compound; symmetry; system; functional; remark; result
Pt3BiSb2; Cmcm; -; GGA-PBEsol; -; "elastic shear modulus 33 GPa; E-modulus 92 GPa"
SmWN₃; Pna2₁; -; HSE; 4f levels left out; theoretical electronic band gap 1.95 eV
NbMo₇; P4/mmm; (100) facet; r²SCAN; -; Ead (intact H₂O, r2SCAN) -0.82 eV
perovskite CuSeO3; Pnma; -; r²SCAN+U; -; "elastic shear modulus 40 GPa; E-modulus 99 GPa"
Nd₂SiO₅; C2/c; (11-1) facet; r²SCAN; -; surface energy γ 1.11 J/m^2
Fe₅Co₄; I4/mmm; (112) facet; r²SCAN; -; vacuum work function 4.61 eV
PtAg₂; Cmcm; (010) facet; r²SCAN+rVV10; -; surface energy γ 1.40 J/m^2
MnAlTi₅TaO₁₆; Cmm2; -; r²SCAN+U; -; "elastic shear modulus 122 GPa; E-modulus 311 GPa"